Computed values

transition-state theory on r2SCAN+rVV10 run on amorphous SiO2 with 4.1 OH per 100 Å² of surface, reaction O-H* + HfCp2Me2 → O-Hf(C5H5)Me2* + CpH (HfCp2Me2 = bis(cyclopentadienyl)dimethylhafnium), 1.45 nm² cell, gas at 10 Pa (remark: this method missed its lab check on sticking probabilities; one patch of a glass that a learned potential made; the saddle may be that of another motion; the slab has a lower form; with estimated vibrations) finished: lg(A/s⁻¹) for the forward reaction of the adsorbed reactant, T = 250 °C = 12.4, log10 of the forward rate constant from the adsorbed state (s⁻¹) at 250 °C = -2.3
transition-state theory on r2SCAN+rVV10 run on bare (0001) face of ruthenium, reaction [C2H2N3]H* + HfCp(NMe2)3 → [C2H2N3]Hf(C5H5)(NMe2)2* + HNMe2 (HfCp(NMe2)3 = (cyclopentadienyl)tris(dimethylamido)hafnium) at a full inhibitor layer of 1,2,4-triazole (bound by triazole → C2H3N3*; 3.8 per nm²), 1.57 nm² cell, gas at 10 Pa (remark: not checked against measurements; with estimated vibrations) finished: lg(A/s⁻¹) for the forward reaction of the adsorbed reactant, T = 250 °C = 8.4, log10 of the forward rate constant from the adsorbed state (s⁻¹) at 250 °C = -6.7
transition-state theory on r2SCAN+rVV10 run on amorphous Si3N4 with 4.3 NH2 and 4.3 NH per nm², reaction N-H* + HfCp(NMe2)3 → N-Hf(C5H5)(NMe2)2* + HNMe2 (HfCp(NMe2)3 = (cyclopentadienyl)tris(dimethylamido)hafnium) at a full inhibitor layer of butyltrihydroxysilane (bound by Si(nBu)(OH)3 + NH2* → SiC4H11O3* + NH3; 3.4 per nm²), 1.16 nm² cell, gas at 10 Pa (remark: not checked against measurements; from a constrained structure, not a true saddle; its edge-sharing tetrahedra may be unusually reactive; one patch of a glass that a learned potential made; the slab has a lower form; with estimated vibrations) finished: lg(A/s⁻¹) for the forward reaction of the adsorbed reactant, T = 250 °C = 11.0, log10 of the forward rate constant from the adsorbed state (s⁻¹) at 250 °C = -54.7
transition-state theory on r2SCAN+rVV10 run on bare (110) face of tungsten, reaction HfCp(OMe)3 → Hf(OMe)3* + C5H5* (HfCp(OMe)3 = (cyclopentadienyl)trimethoxohafnium), 1.13 nm² cell, gas at 10 Pa (remark: this method missed its lab check on sticking probabilities; with estimated vibrations) finished: lg(A/s⁻¹) for the forward reaction of the adsorbed reactant, T = 250 °C = 13.1, log10 of the forward rate constant from the adsorbed state (s⁻¹) at 250 °C = -0.1
transition-state theory on r2SCAN+rVV10 run on amorphous HfO2 with 6.7 OH per 100 Å² of surface, reaction [C2H2N3]* + Hf(NMe2)4 → NMe2* + [C2H2N3]Hf(NMe2)3* (Hf(NMe2)4 = tetrakis(dimethylamido)hafnium) at a full inhibitor layer of 1,2,4-triazole (bound by triazole + OH* → C2H2N3* + H2O; 4.2 per nm²), 1.19 nm² cell, gas at 10 Pa (remark: not checked against measurements; an unconfirmed saddle; one patch of a glass that a learned potential made; with estimated vibrations) finished: lg(A/s⁻¹) for the forward reaction of the adsorbed reactant, T = 250 °C = 13.1, log10 of the forward rate constant from the adsorbed state (s⁻¹) at 250 °C = 1.2